DFT results

At the r2SCAN level, orthorhombic Ca₂Co₃Rh₂B₄ (space group Fmmm) shows a zz component of the B electric-field-gradient tensor in its principal axis system of 0.76 ×10²¹ V/m², an asymmetry parameter η of the B EFG tensor of 0.68, a B quadrupolar coupling constant CQ (absolute value) of 0.750 MHz and a max. NQR freq. (B) of 0.403 MHz.
At the r2SCAN level, tetragonal Ag₈As (space group I4/mmm) shows a zz component of the As electric-field-gradient tensor in its principal axis system of -8.04 ×10²¹ V/m², an asymmetry parameter η of the As EFG tensor of 0.00, an As quadrupolar coupling constant CQ (absolute value) of 60.4 MHz and a max. NQR freq. (As) of 30.2 MHz.
At the r2SCAN+rVV10 level, Ca3P2 (space group Ia-3) shows a zz component of the Ca electric-field-gradient tensor in its principal axis system of -2.49 ×10²¹ V/m², an asymmetry parameter η of the Ca EFG tensor of 0.45, a Ca quadrupolar coupling constant CQ (absolute value) of 2.46 MHz and a max. NQR freq. (Ca) of 0.516 MHz.
According to r2SCAN, ScNb2Ru5B2 (space group Cmmm) has a zz component of the Sc electric-field-gradient tensor in its principal axis system of -1.74 ×10²¹ V/m², an asymmetry parameter η of the Sc EFG tensor of 0.80, a Sc quadrupolar coupling constant CQ (absolute value) of 9.27 MHz and a max. NQR freq. (Sc) of 1.85 MHz.
At the r2SCAN level, orthorhombic SrLa₅Mg₆ (space group Immm) shows a zz component of the Sr electric-field-gradient tensor in its principal axis system of 0.43 ×10²¹ V/m², an asymmetry parameter η of the Sr EFG tensor of 0.55, a Sr quadrupolar coupling constant CQ (absolute value) of 3.20 MHz and a max. NQR freq. (Sr) of 0.519 MHz.
At the r2SCAN+rVV10 level, rhombohedral Ba₃LaYS₆ (space group R-3c) shows a zz component of the Ba electric-field-gradient tensor in its principal axis system of 4.45 ×10²¹ V/m², an asymmetry parameter η of the Ba EFG tensor of 0.55, a Ba quadrupolar coupling constant CQ (absolute value) of 25.4 MHz, a max. NQR freq. (Ba) of 13.3 MHz, a zz component of the La electric-field-gradient tensor in its principal axis system of -16.7 ×10²¹ V/m² and an asymmetry parameter η of the La EFG tensor of 0.00.
According to r2SCAN, monoclinic NiSiSb (space group P2₁/c) has a zz component of the Ni electric-field-gradient tensor in its principal axis system of -1.26 ×10²¹ V/m², an asymmetry parameter η of the Ni EFG tensor of 0.54, a Ni quadrupolar coupling constant CQ (absolute value) of 4.92 MHz, a max. NQR freq. (Ni) of 2.58 MHz, a zz component of the Si electric-field-gradient tensor in its principal axis system of -5.24 ×10²¹ V/m² and an asymmetry parameter η of the Si EFG tensor of 0.66.
At the r2SCAN+rVV10 level, rhombohedral La₈As₃P₃N (space group R-3m) shows a zz component of the As electric-field-gradient tensor in its principal axis system of 2.14 ×10²¹ V/m², an asymmetry parameter η of the As EFG tensor of 0.25, an As quadrupolar coupling constant CQ (absolute value) of 16.1 MHz, a max. NQR freq. (As) of 8.13 MHz, a zz component of the P electric-field-gradient tensor in its principal axis system of 0.65 ×10²¹ V/m² and an asymmetry parameter η of the P EFG tensor of 0.21.